Computed values

Q: What does GGA-PBEsol give for PbSi$_5$C$_6$ (Cm, No. 8)?
A: The V/N is 11.4 Å³ per atom.

Task: estimate the MACE-MPA-0 (machine-learned potential) result for La$_6$In$_8$ICl (I4/m, No. 87).
Answer: Voigt–Reuss–Hill shear modulus 28.60 GPa, Hill-averaged Young's modulus 72.55 GPa, maximum phonon frequency at Γ (simulation cell) 194.4 1/cm and mixing enthalpy with respect to I4/mcm La$_3$In$_4$Cl and I4/mcm La$_3$In$_4$I -4.077 meV per atom

Q: What does rSCAN give for a (1 1 0)-oriented surface of zinc-blende AlP (5.8 Å slab)?
A: The VBM depth below vacuum is 5.84 eV.

Q: What does GGA-PBE give for Ti$_{Na}$ in C15 NaPt$_2$ (1 out of 8) (remark: doubtful)?
A: The net spin magnetic moment per cell is 0.400 μ_B and the maximum spin magnetic moment on a single atom is 0.343 μ_B.